Calculated properties

Compound & Symmetry & Case & Theory & E$_{surf}$ [J/m2] \\
\hline
ordered In$_{0.25}$Al$_{0.75}$As$_{0.75}$Sb$_{0.25}$ & #160 & (11$\bar{2}$0) surface plane, 6.3 Å thick film & GGA-PBEsol & 0.68 \\